BiSbTe$_3$, 2D sheet by PBE -> lattice parameter a 4.368 angstrom, unit cell dimension b 7.583 angstrom, thickness between the outermost atoms 7.505 angstrom
PtS$_2$ (platinum disulfide) (No. 164), 2D sheet, 3-layer by PBE+D3(BJ) -> average distance from each atom to its closest neighbor 2.389 angstrom, thickness between the outermost atoms 11.92 angstrom, mean interlayer distance 4.735 angstrom
PdNiSi2, (010) film, about 11 Å thick (on the ordered crystal's own axes), with Ge for the outermost Si by PBEsol -> vacuum work function 4.67 eV
CdGeBrCl$_5$, 2D sheet by r2SCAN -> electron effective mass 4.16 m₀
YSc$_4$N$_5$ (No. 12), (100) face, thickness t = 9.4 Å by HSE06 -> CBM depth below vacuum 2.91 eV
ordered Zr$_{0.25}$Ti$_{0.75}$O$_2$ (No. 6) by PBEsol -> lattice parameter a 6.040 angstrom, unit cell dimension b 3.790 angstrom, lattice parameter c 9.186 angstrom
ordered Zn$_{0.5}$Hg$_{0.5}$S$_{0.5}$Te$_{0.5}$ (No. 156), (11$\bar{2}$0) face, thickness t = 6.5 Å by HSE06+D3(BJ) -> theoretical band gap 2.29 eV
Hf$_2$TaTiSi$_8$ (No. 6) by r2SCAN -> near-Fermi-level density of states (DOS, window half-width ≈ 0.4 eV) 0.316 states/eV per atom